{"compound": "CsLi2As", "space_group": "Pmmn", "method": "r2SCAN meta-GGA", "formation energy [eV per atom]": -0.73}